Formula  Case  Functional  Remark  Isotropic C$\bar{1}$3 hyperfine parameter of the atom with the largest spin population, charge +1 [MHz]
interstitial O near the interface of SiO2 on 4H-SiC(1-100)  0.0 Å into the 4H-SiC from interface 2, bonded to 2 Si at charge +1, bonded to 2 Si at charge -2  DFT-HSE06  one site in one model; the defect moves or rebonds away from this site; this method missed its lab check  27.0
near-interface C_Si defect in Al$_2$O$_3$/4H-SiC(0001)  interface 1 between Al$_2$O$_3$ and the Si face, (0001), of 4H-SiC, site 1.0 Å into the 4H-SiC, bonded to 3 C and 1 O  DFT-HSE06  one site in one model; this method missed its lab check  87.4
C on N's site with added H near the interface of Al2O3 on GaN(0001)  1.5 Å from the Al$_2$O$_3$/Ga-face GaN(0001) interface (interface 1), on the GaN side  DFT-HSE06  one site in one model; its depth differs with its charge; this method missed its lab check  36.1